Q: What does r2SCAN + spin-orbit coupling + Boltzmann transport with a constant mean free path give for hexagonal Zr5Sb3S (P63/mcm) (r2SCAN structure) (remark: the same calculation in r2SCAN missed its lab check; a component's sign depends on the scattering that is assumed; so anisotropic that a polycrystal's value can lie far from the mean)?
A: The weak-field ordinary Hall coefficient at 295 K with the magnetic field along the a axis is 4.02 ×10⁻¹⁰ m³/C, the ordinary Hall resistivity per unit field ρH/B at 295 K for weak B along c (negative for electron-like conduction) is 14.9 ×10⁻¹⁰ m³/C and the ordinary ⟨RH⟩ (295 K, B → 0, orientation average) is 7.66 ×10⁻¹⁰ m³/C.